Compound	Symmetry	System	Functional	Remark	Substitution energy [eV]
Y3GaS6	Cmc21	Sn substituting for Ga, 1 in 4	DFT (PBEsol)	-	1.65
YGeS	I4/mmm	indium atom occupying a germanium lattice site (In_Ge), 1 out of 10	PET-MAD-S 1.6 (machine-learned potential)	-	0.31
wurtz-stannite Ag₂CdSiS₄	-	germanium atom occupying a silicon lattice site (Ge_Si), 1 out of 4	PET-OMat-S (machine-learned potential)	-	0.93
SC16 GaAs	Pa-3	Ca substituting for Ga, 1 in 16	r2SCAN-L	doubtful: it includes the strain energy of another functional's geometry	-0.61
TiZrTaSe₆ (titanium zirconium tantalum selenide)	-	tin atom occupying a titanium lattice site (Sn_Ti) in a sheet, 1 out of 4	WC	doubtful: it includes the strain energy of another functional's geometry	2.78
intermetallic IrSn	P-3m1	lead atom occupying an iridium lattice site (Pb_Ir), 1 out of 18	PET-OMAD-S (machine-learned potential)	-	1.58
CdSiP₂	I-42d	tellurium atom occupying a phosphorus lattice site (Te_P), 1 out of 16	hybrid DFT (HSE06)	doubtful: it includes the strain energy of another functional's geometry	1.71
NbSnS₃Se	P3m1	bismuth atom occupying a tin lattice site (Bi_Sn) (next to 6 S), 1 out of 6	HSE06+D3(BJ)	doubtful: it includes the strain energy of another functional's geometry	1.98
intermetallic Ca₂RuZn₃	R-3m	zirconium atom occupying a calcium lattice site (Zr_Ca), 1 out of 8	DFT (PBEsol)	-	-0.04
intermetallic Sr₂Pd₄Zn₅	Fmmm	magnesium atom occupying a zinc lattice site (Mg_Zn) (site 3 of 3), 1 out of 15	hybrid DFT (HSE06)	-	0.23
Mg₂CdS₂Se	Cmc2₁	antimony atom occupying a magnesium lattice site (Sb_Mg), 1 out of 12	SevenNet-l3i5 (machine-learned potential)	-	3.30
CuAlTe2	I-42d	Sn substituting for Cu, 1 in 10	PBEsol+D3(BJ)	doubtful: it includes the strain energy of another functional's geometry	2.18
intermetallic PtNiCu₂	I4/mmm	zinc atom occupying a nickel lattice site (Zn_Ni), 1 out of 8	DFT (PBEsol)	-	-0.99
intermetallic Ni₄AgCu₄Sn₃	Cm	aluminum atom occupying a tin lattice site (Al_Sn) (next to 2 Ag, 6 Cu and 4 Ni), 1 out of 9	PET-OMAD-S (machine-learned potential)	-	-0.80
Ta₃B₂ (tantalum boride)	P4/mbm	fluorine atom occupying a boron lattice site (F_B), 1 out of 12	r2SCAN+SOC	doubtful: it includes the strain energy of another functional's geometry	0.97
TiW2NbO8	Pmm2	Sc substituting for W (site 2 of 2), 1 in 4	DFT (PBEsol)	-	-6.02
tetragonal PbTiO3	P4mm	P substituting for Pb, 1 in 8	DFT (r2SCAN)	-	1.58
ZrTe₂ (zirconium telluride)	P6₃mc	antimony atom occupying a tellurium lattice site (Sb_Te) (site 2 of 2), 1 out of 16	r2SCAN+D3(BJ)	-	1.48
B1 NbC	-	bromine atom occupying a carbon lattice site (Br_C), 1 out of 16	DFT (PBEsol)	-	3.25
intermetallic Au₈Al₃	R-3c	lead atom occupying an aluminum lattice site (Pb_Al) (site 3 of 3), 1 out of 12	optB86b-vdW	doubtful: it includes the strain energy of another functional's geometry	1.81
Mo3Te4	R-3	Br substituting for Te (3-fold site), 1 in 16	SevenNet-l3i5 (machine-learned potential)	-	-0.59
Ba₂CdPoO₆	Fm-3m	phosphorus atom occupying a polonium lattice site (P_Po), 1 out of 4	AM05	doubtful: it includes the strain energy of another functional's geometry	-2.78
Ru3RhAl4	P4/mmm	Cd substituting for Al (next to 4 Rh and 4 Ru), 1 in 16	TM	doubtful: it includes the strain energy of another functional's geometry	2.73
intermetallic Sr₂Pd₃AuGa₄	P-4m2	lithium atom occupying a gallium lattice site (Li_Ga) (site 1 of 3), 1 out of 16	r2SCAN+SOC	doubtful: it includes the strain energy of another functional's geometry	0.32